Calculated properties

We ran HISS on a (010)-oriented Ge1 Pt1 Zr2 surface in P2₁/m, #11 (7.8 Å slab) and found that its work function is 3.79 eV.

When a (010)-oriented Cu2 Ni1 Ti1 surface in P2₁/m, #11 (3.8 Å slab) is calculated with GGA-PBEsol, the work function is 4.41 eV.

When a (100)-oriented Ca1 Ir2 Sc1 Ta1 surface in I-4m2, #119 (4.3 Å slab) is calculated with MS-B86bl, the work function is 3.18 eV.

We ran DFT-LDA on a (100) slab of Al1 Ca1 Pt1 (~7 Å thick, outermost Al replaced by Si) and found that its work function is 4.31 eV.

When a (110) slab of Pd2 Sc1 Y1 (~7 Å thick, outermost Pd replaced by Cu) is calculated with r²SCAN, the work function is 3.22 eV.

When the (10-10) surface of ZrCoC in P-62m (5.1 Å film) is calculated with GGA-PBEsol, the work function is 3.29 eV.

We ran r²SCAN on a (101)-oriented P1 Sn1 Sr4 surface in P4/mmm, #123 (13.1 Å slab) and found that its work function is 1.98 eV.

When a (10-10) slab of Co1 Ge1 Sc1 (roughly 11 angstroms thick, using the ordered phase's crystallographic axes, outermost scandium atoms replaced by titanium) is calculated with GGA-PBEsol, the work function is 4.15 eV.

We ran vdW-DF3-opt2 on a (010)-oriented Mo3 Nb2 Ti1 surface in Amm2, #38 (11.4 Å slab) and found that its work function is 4.78 eV.

We ran GGA-PBEsol on Bi substituting for Te in a sheet of Te2SeO7 (1 in 8) and found that its work function is 8.16 eV.

We ran GGA-PBEsol on a (010)-oriented ordered Si₁.₅Ge₀.₅C surface in Cm, #8 (7.8 Å slab) and found that its work function is 4.58 eV.

We ran DFT-LDA on a (111) slab of Ir3 Rh1 (~9 Å thick, outermost Rh replaced by Zr) and found that its work function is 4.94 eV.